compound & symmetry & experimental value & method & remark & result \\
\hline
Ru$_2$LaSi$_2$N & #139 & - & HISS & - & volume 16 Å³ per atom \\
rutile VO$_2$ & - & VO2 (low-temperature phase, P21/c): highest zone-centre phonon = 710 cm⁻¹ (infrared-active, E perpendicular to a_m, infrared spectroscopy) & SevenNet-l3i5 (machine-learned potential) & doubtful: it relaxed to a cell whose proportions differ from the given one's by over 8%; without LO-TO splitting & highest zone-center phonon 707 cm⁻¹ \\
Cu$_4$CaAs$_2$ & #166 & - & LDA & - & density of states within about 0.2 eV of the Fermi level 0.219 states/eV per atom \\
Ti4Si2CN & P-3m1 & - & HSE06 & - & density of states within about 0.2 eV of the Fermi level 0.295 states/eV per atom \\
GeSi$_4$C$_5$ & #156 & - & PBEsol & - & bulk modulus 215 GPa \\
NiZnMg$_2$ & #123 & - & LDA & without LO-TO splitting & highest zone-center phonon 356 cm⁻¹ \\
BiIn$_2$Ni$_3$ & #191 & - & HSE06 & - & bulk modulus 111 GPa \\
Cu$_3$AsTe$_4$ & #121 & - & r2SCAN & - & density of states within about 0.2 eV of the Fermi level 0.325 states/eV per atom \\